DFT results

Calculations on the (100) surface of Cd4ZnS5 in No. 44 (6.1 Å thick film) with DFT-r2SCAN yield a surface energy of 0.49 J/m².

With DFT (LDA), we obtain for the (10-10) surface of TaAgS2 in P63/mmc (14.2 Å film) (remark: doubtful: it includes the strain energy of another functional's geometry) a surface energy of 1.26 J/m².

Calculations on the (11-20) surface of Co2AgCu in No. 160 (7.8 Å thick film) with r2SCAN+rVV10 (remark: doubtful: it includes the strain energy of another functional's geometry) yield a surface energy of 1.78 J/m².

With MACE-MPA-0 (machine-learned potential), we obtain for the (111) surface of Sc2Rh6B in No. 225 (4.6 Å thick film) a surface energy of 1.87 J/m².

With DFT (LDA), we obtain for the (100) surface of InGa2As2Sb in Imm2 (8.4 Å film) (remark: doubtful: it includes the strain energy of another functional's geometry) a surface energy of 0.64 J/m².

With DFT-PBEsol, we obtain for the (110) surface of Sc4Te4Se in No. 12 (7.5 Å thick film) a surface energy of 1.02 J/m².

With vdW-DF, we obtain for the (10-11) surface of Ir4Ni in No. 166 (7.0 Å thick film) (remark: doubtful: it includes the strain energy of another functional's geometry) a surface energy of 2.78 J/m².

Calculations on the (100) surface of Ag5Al4 in No. 139 (8.7 Å thick film) with DFT-HSE06 (remark: doubtful: it includes the strain energy of another functional's geometry) yield a surface energy of 0.98 J/m².

Calculations on the (101) surface of Sr3Ga2O6 in No. 139 (3.8 Å thick film) with DFT-r2SCAN yield a surface energy of 0.93 J/m².

Calculations on the (101) surface of Ag4Sn in I4/m (3.5 Å film) with DFT-r2SCAN yield a surface energy of 0.92 J/m².

Calculations on the (010) surface of BaIrO5 in No. 2 (11.6 Å thick film) with MACE-MPA-0 (machine-learned potential) yield a surface energy of 0.33 J/m².

With PET-OMAD-S (machine-learned potential), we obtain for the (11-20) surface of Sr2AuN in R-3m (7.6 Å film) a surface energy of 0.67 J/m².

With r2SCAN+D3(BJ), we obtain for the (101) surface of CaCu4Zn4 in I4/m (3.8 Å film) a surface energy of 1.39 J/m².

With DFT (LDA), we obtain for the (010) surface of Au2GeBi2 in No. 2 (12.0 Å thick film) (remark: doubtful: it includes the strain energy of another functional's geometry) a surface energy of 0.85 J/m².

With DFT-HSE06, we obtain for the (100) surface of VAu in No. 11 (5.5 Å thick film) (remark: doubtful: it includes the strain energy of another functional's geometry) a surface energy of 1.30 J/m².

Calculations on the (11-20) surface of BaMg2Au in No. 160 (7.2 Å thick film) with PET-OMAD-S (machine-learned potential) yield a surface energy of 0.52 J/m².

Calculations on the (110) surface of RhPd4Ni4 in No. 139 (5.6 Å thick film) with MACE-MPA-0 (machine-learned potential) yield a surface energy of 1.57 J/m².

With r2SCAN+SOC, we obtain for the (11-20) surface of Cd3ZnS2Te2 in No. 156 (6.4 Å thick film) (remark: doubtful: it includes the strain energy of another functional's geometry) a surface energy of 0.30 J/m².

Calculations on the (001) surface of Ta3WMo8 in No. 71 (14.3 Å thick film) with BLYP (remark: doubtful: it includes the strain energy of another functional's geometry) yield a surface energy of 2.77 J/m².

With SCAN+rVV10, we obtain for the (11-20) surface of AlSnS2 in No. 166 (8.6 Å thick film) (remark: doubtful: it includes the strain energy of another functional's geometry) a surface energy of 0.62 J/m².

Calculations on the (110) surface of Sc4Zr5 in No. 139 (20.2 Å thick film) with DFT-r2SCAN yield a surface energy of 1.19 J/m².

With DFT-HSE06, we obtain for the (110) surface of BaScAgS2Se in No. 63 (3.8 Å thick film) a surface energy of 0.54 J/m².

With WC, we obtain for the (11-20) surface of SrCu2Sn in R-3m (8.9 Å film) (remark: doubtful: it includes the strain energy of another functional's geometry) a surface energy of 0.92 J/m².

Calculations on the (101) surface of ScZrSe in No. 129 (10.4 Å thick film) with DFT-PBEsol yield a surface energy of 1.66 J/m².